Computed values

When Sc2V2PdCu (P4/mmm, no. 123) is calculated with GGA-PBEsol, the density ρ is 6.304 g cm⁻³, the mean nearest-neighbor separation is 2.722 angstrom, the unit cell dimension a is 2.993 angstrom, the lattice constant c is 10.64 angstrom and the average distance from the Pd site to its 8 nearest neighbors is 2.654 angstrom.

We ran GGA-PBE on Cu2AsF (P-4m2, no. 115) and found that its density ρ is 5.784 g cm⁻³, its mean nearest-neighbor separation is 2.233 angstrom, its unit cell dimension a is 3.074 angstrom, its lattice constant c is 6.715 angstrom and its average distance from the As site to its 4 nearest neighbors is 2.368 angstrom.

When CoSn3 (P42/mnm, no. 136) is calculated with GGA-PBE, the density ρ is 7.571 g cm⁻³, the mean nearest-neighbor separation is 2.651 angstrom, the unit cell dimension a is 6.762 angstrom, the lattice constant c is 7.963 angstrom and the mean first-shell distance at the Sn site is 2.996 angstrom.

When SnCuO2 (P4mm, no. 99) (under 3 GPa) is calculated with PBE+D3(BJ), the density ρ is 6.441 g cm⁻³, the mean nearest-neighbor separation is 2.034 angstrom and the average distance from the Cu site to its 4 nearest neighbors is 1.959 angstrom.

We ran GGA-PBEsol on MgAlSi (P4/nmm) and found that its density ρ is 2.464 g cm⁻³, its mean nearest-neighbor separation is 2.632 angstrom, its unit cell dimension a is 3.965 angstrom, its lattice constant c is 6.805 angstrom and its average distance from the Mg site to its 13 nearest neighbors is 3.119 angstrom.

We ran PBE+D3(BJ) on TiSSe (P-3m1, no. 164) and found that its density ρ is 4.596 g cm⁻³, its mean nearest-neighbor separation is 2.477 angstrom, its unit cell dimension a is 3.413 angstrom, its lattice constant c is 11.39 angstrom and its average distance from the Ti site to its 6 nearest neighbors is 2.477 angstrom.

We ran GGA-PBEsol on AlTaW2Mo4 (R-3m, no. 166) and found that its density ρ is 12.78 g cm⁻³, its mean nearest-neighbor separation is 2.699 angstrom, its unit cell dimension a is 4.455 angstrom, its lattice constant c is 21.75 angstrom and its average distance from the Al site to its 8 nearest neighbors is 2.734 angstrom.

When ZnAl2SiO6 (I4/m, no. 87) is calculated with DFT-LDA, the density ρ is 4.154 g cm⁻³, the mean nearest-neighbor separation is 1.769 angstrom, the unit cell dimension a is 5.486 angstrom, the lattice constant c is 6.466 angstrom and the average distance from the Al site to its 4 nearest neighbors is 1.980 angstrom.

We ran GGA-PBEsol on B3AsSb2 (P3m1) and found that its density ρ is 5.934 g cm⁻³, its mean nearest-neighbor separation is 2.165 angstrom, its unit cell dimension a is 3.576 angstrom, its lattice constant c is 17.73 angstrom and its average distance from the B site to its 4 nearest neighbors is 2.199 angstrom.

We ran GGA-PBEsol on Sc3Ga2N5 (I4/mmm, no. 139) and found that its density ρ is 5.387 g cm⁻³, its mean nearest-neighbor separation is 2.165 angstrom, its unit cell dimension a is 3.111 angstrom, its lattice constant c is 21.94 angstrom and its average distance from the Ga site to its 6 nearest neighbors is 2.191 angstrom.

When Co4AlGe (P-6m2) is calculated with GGA-PBE, the density ρ is 7.978 g cm⁻³, the mean nearest-neighbor separation is 2.367 angstrom, the unit cell dimension a is 4.038 angstrom, the lattice constant c is 4.943 angstrom and the average distance from the Al site to its 11 nearest neighbors is 2.520 angstrom.

As measured, GaS (hexagonal (lamellar), P63/mmc) has a density of 3.86 g/cm³. When GaS (P63mc, no. 186) is calculated with PBE+D3(BJ), the density ρ is 3.928 g cm⁻³, the mean nearest-neighbor separation is 2.341 angstrom, the unit cell dimension a is 3.592 angstrom, the lattice constant c is 30.81 angstrom and the average distance from the S site to its 3 nearest neighbors is 2.341 angstrom.

When GaAlP2 (P-4m2, no. 115) is calculated with GGA-PBE, the density ρ is 3.156 g cm⁻³, the mean nearest-neighbor separation is 2.382 angstrom, the unit cell dimension a is 3.896 angstrom, the lattice constant c is 5.499 angstrom and the average distance from the P site to its 4 nearest neighbors is 2.384 angstrom.

We ran DFT-LDA on TaRe (Cmmm) and found that its density ρ is 19.54 g cm⁻³, its mean nearest-neighbor separation is 2.706 angstrom, its unit cell dimension a is 3.142 angstrom, its unit-cell edge length b is 4.507 angstrom, its lattice constant c is 4.406 angstrom and its average distance from the Re site to its 8 nearest neighbors is 2.727 angstrom.

When GaAl5Sb6 (P3m1, no. 156) is calculated with GGA-PBE, the density ρ is 4.284 g cm⁻³, the mean nearest-neighbor separation is 2.696 angstrom, the unit cell dimension a is 4.406 angstrom, the lattice constant c is 21.56 angstrom and the average distance from the Sb site to its 4 nearest neighbors is 2.697 angstrom.

We ran GGA-PBEsol on Al8As7Bi (Pmm2, no. 25) and found that its density ρ is 4.122 g cm⁻³, its mean nearest-neighbor separation is 2.474 angstrom, its unit cell dimension a is 4.076 angstrom, its unit-cell edge length b is 8.159 angstrom, its lattice constant c is 11.50 angstrom and its average distance from the Bi site to its 4 nearest neighbors is 2.652 angstrom.